[a fit to the RPA's screening (on r²SCAN's bands)] Na1 O3 Ta1 (#161): screening parameter μ = 1.35 Å⁻¹